Calculated properties

Within MACE-MPA-0 (machine-learned potential), PNO (#9) is found to have a mean atomic volume of 13.3 Å³ per atom.
Within PET-MAD-S 1.6 (machine-learned potential), ZrIrNiSn (R3m) (-1.2% uniaxial strain along [11-20]) is found to have a strain energy Es of -5.534 meV atom⁻¹ and a uniaxial stress σ (positive in tension) of -0.134 GPa.
Within DFT (PBEsol), Mn3Pt4Ni (Cmmm) (+3.6% uniaxial strain along [100], other dimensions held) is found to have a mean nearest-neighbor separation of 2.696 Å, a distance from manganese to the closest atom in its first coordination shell of 2.688 Å and a maximum distance from Mn to its first-shell neighbors of 2.736 Å.
Within DFT (PBEsol), Hg6ZnCd5Se4Te8 (#42) (sheared by +3.6% between the [100] and [010] axes) is found to have a strain energy Es of 1.077 meV atom⁻¹ and a shear component of the stress tensor of 0.310 GPa.